Calculated properties

Crystal, Space group, System, Method, Mean density of states in a window of roughly ±0.4 eV centred on E_F [states/eV per atom]
TaNb3Co4, I4mm, -, HSE06 hybrid DFT, 0.770
Ti2Cu5Ni5, No. 51, periodic 2/2 multilayer, r2SCAN meta-GGA, 0.553